We ran r2SCAN+rVV10 on NiPtCo2Mo2 [P4/mmm] (at the lattice parameters of Fe2Co2PtNi) and found that its calculated band gap is 0.00 eV.